Computed values

Crystal	Space group	Theory	Average volume per atom [Å^3/atom]
Bi2O2ClBr	P2_1/m	SevenNet-0+D3(BJ) (machine-learned potential)	19.7